Computed values

Calculations on O vacancy in Tb3WO6(BO3) (space group P63) (site 6c at 0.2 0.73 0.67) with r2SCAN with HSE06 band edges (remark: further charges may be stable) yield an emission width at 300 K (hole capture at charge +1) of 0.76 eV.

Calculations on N_Te in wurtzite MgTe (space group #186) with r2SCAN+rVV10 with HSE06 band edges yield an emission width at 300 K (electron capture at charge 0) of 0.50 eV.

With r2SCAN+rVV10 with HSE06 band edges, we obtain for Co_Cu in Cu3Ga3Te4Se2 (space group #5) (4c site (0.13, 0.51, 0.38)) (remark: further charges may be stable) an emission width at 300 K (electron capture at charge +1) of 0.20 eV.

Calculations on Sn_Bi in CaBi6V4O20 (space group #2) (atomic position 2i: 0.2, 0.71, 0.67) with r2SCAN with HSE06 band edges yield an emission width at 300 K (hole capture at charge -1) of 0.60 eV.